First-principles data

crystal  case  method  remark  result
elementary step MoO(N(CH3)2)* → Mo(N(CH3)2)* + O* over Mo(321)  -  RPBE//rev-vdW-DF2  this method puts whole depositions too far uphill  reaction energy E_rxn, non-interacting separate adsorbates -0.12 eV
gas-phase dissociative electron attachment e⁻ + PhCN → Ph + CN⁻  parent molecule: benzonitrile  B2GP-PLYP-D3(BJ)//ωB97X-D3(BJ)  not checked against measurements  E_th (thermochemical, 0 K) 1.97 eV
H3PO4-mediated aqueous-phase hydrolysis of the Si–N linkage in Si(OH)-NH at one vertex of a cage-like silicon nitride cluster, Si4(NH)6, carrying H at its other vertices  3 further explicit waters, etchant at 1 mol/L, associative path  ωB97M-V/SMD//B3LYP-D4  this method missed its lab check; ωB97M-V's Si-N barriers are far below those from measured etch rates  gas-phase ΔE_el part of the activation Gibbs energy at 25 °C 62.3 kJ mol⁻¹; solvation contribution to the Gibbs free energy of activation (implicit solvent, 25 °C) -11.8 kJ mol⁻¹; ZPE contribution to ΔG‡ at 25 °C -1.4 kJ mol⁻¹; ΔH_therm contribution to ΔG‡(25 °C) -2.2 kJ mol⁻¹; entropy term (-TΔS) of the free energy barrier at 25 °C 5.4 kJ mol⁻¹
reaction Ni(EtCp)2* → Ni(EtCp)* + (EtCp)* on Si-terminated NiSi2(111)  -  harmonic transition-state theory on r2SCAN+rVV10//rev-vdW-DF2  the same calculation in rev-vdW-DF2 missed its lab check on barriers; the path may rise further; only an estimate, as no saddle converged  log10(k_f/s⁻¹) at 200 °C 5.2; log10(k_f/s⁻¹) at 300 °C 6.7; log10(k_f/s⁻¹) at 400 °C 7.7; log10 of the reverse rate coefficient in s⁻¹ per surface site at 300 °C, for unit coverages of the reacting species -10.1; log10 of the reaction probability per incident gas molecule at 300 °C -1.3